DFT results

Compound, System, Theory, Remark, Result
O(2×1)/Mo(110) with threefold-hollow adsorption at θ_O = 0.5, "surface Mo atom (bonded to 2 O and 10 Mo, and to S of the adsorbate; 1.1 Å below the adsorbate-free surface's top heavy atom) beside reacted MeSH (split into CH3S (on Mo) and H (on Mo)), at a coverage of 0.89/nm²", r2SCAN on r2SCAN+rVV10 geometries, other products may be lower, ground-state partial charge on Mo from Bader analysis 0.75 e; q_Bader(Mo) with the core hole (hole charge included) 0.28 e
"Ge(100)-(2×1), with one H on each dimer atom versus amorphous SiO2 with 4.1 OH per nm²", "initial uptake of GeCl4 with no inhibitor, precursor at 10 Pa", transition-state theory on r2SCAN+rVV10 (no better than guessing on published processes), "this method missed its lab check on sticking probabilities; first steps on ideal surfaces, not a film's selectivity; one patch of a glass that a learned potential made; the limits are for a further step that takes 1 s or no time; the reference surface relaxed to a lower form; the slab has a lower form; this approach missed its lab check on selectivity; uptake on H-terminated Ge is rough; uptake on SiO2 may be too high", log10(uptake rate on H-terminated Ge / uptake rate on SiO2) at 400 °C (lower bound) -4.2; log10(uptake rate on H-terminated Ge / uptake rate on SiO2) at 500 °C (lower bound) -5.1; log10(uptake rate on H-terminated Ge / uptake rate on SiO2) at 600 °C (lower bound) -5.8; log₁₀ of the H-terminated Ge to SiO2 uptake-rate ratio at 400 °C (upper limit) -2.1; log₁₀ of the H-terminated Ge to SiO2 uptake-rate ratio at 500 °C (upper limit) -1.7; log₁₀ of the H-terminated Ge to SiO2 uptake-rate ratio at 600 °C (upper limit) -1.4